Computed values

When an O atom (in C2H3O2; bonded to C, and to Y of the surface) of reacted acetic acid (split into C2H3O2 (on Y) and H (on O)) on fluorinated bixbyite Y2O3(111), with 3.1 bridging F per nm² (coverage 0.52 per nm²) is calculated with PBEsol ΔSCF on r2SCAN+rVV10 geometries (remark: not checked against measurements; other products may be lower), the O 1s binding energy minus that of O bonded to C in gaseous AcOH is -1.42 eV.

We ran LAK ΔSCF on r2SCAN geometries on an O atom (neighbours Ga at 1.86 Å (which has 5 O), Zn at 1.96 Å (4 O), Ga at 1.98 Å (5 O), Ga at 2.22 Å (4 O); 2.44 Å from the defect) at interstitial H (charge -1; as H on metal; nearest metals Ga at 1.6 Å, Zn at 2.4 Å, Ga at 2.8 Å, Zn at 2.9 Å and Ga at 3.0 Å) in amorphous In-Ga-Zn-O (In:Ga:Zn = 1:4:1) (remark: not checked against measurements; a learned potential made the glass; usually not the lowest form at this charge; without the cell's charged background, about 0.2 eV higher per unit of positive charge) and found that its ΔEB(O 1s) with respect to the pristine-film O average is 0.00 eV.

When an O atom (bonded to 2 Si at 1.59 to 1.60 Å with an angle of 154°; 4.3 Å from the defect's centre; 1.4 Å into the amorphous SiO2 from the interface at the N face (000-1) of GaN) at an O vacancy (charge 0; 1.3 Å into the amorphous SiO2 from the interface at the N face (000-1) of GaN) in a stack of SiO2 on polar GaN surfaces is calculated with HSE06 ΔSCF (remark: atoms' shifts narrowly missed their lab check; one small model of the interface), the O 1s XPS peak shift toward higher binding energy from the average position inside the amorphous SiO2 before the defect is introduced is -0.45 eV.

We ran HSE06 ΔSCF on r2SCAN+rVV10 geometries on an O atom (in a molecule with no bond to the surface; bonded to S; one of 2 alike) of intact adsorbed MeSO3H on amorphous HfO2 bearing 6.7 OH groups per square nanometer (coverage 0.84 per nm²) (remark: not checked against measurements; one small patch, and a learned potential made the glass; at best metastable, as a reacted form is lower) and found that its O 1s binding energy shift relative to O bonded to S in gas-phase methanesulfonic acid is -1.64 eV.